{"compound": "amorphous HfO₂ surface bearing 6.7 OH groups per nm²", "system": "reaction C11H19O2* + H2O → Hthd + OH* at a full inhibitor layer of 2,2,6,6-tetramethyl-3,5-heptanedione (enol) (bound by Hthd + OH* → C11H19O2* + H2O; 1.7 per nm²), cell footprint 1.19 nm², gas pressure set to 10 Pa", "method": "transition-state theory on ωB97M-V//r2SCAN+rVV10", "remark": "r2SCAN+rVV10 missed its lab check on layers' densities and losses; crowded by its periodic images; one patch of a glass that a learned potential made", "Arrhenius activation energy of the reaction from the adsorbed state (250 °C) [eV]": 1.88, "log10 of the rate constant of the reaction from the adsorbed state in s⁻¹ (250 °C)": -5.0, "log10 of the reverse rate constant in s⁻¹ (250 °C)": 12.4, "log10 of the reaction probability per collision (250 °C)": -11.7}